Calculations on orthorhombic TiV3C(100) (space group Pnma, No. 62) with r²SCAN yield a surface energy γ of 2.8 J/m^2.
Calculations on orthorhombic Sc4AsTe3(010) (space group Cmmm, No. 65) with r2SCAN+rVV10 yield a surface energy γ of 0.6 J/m^2.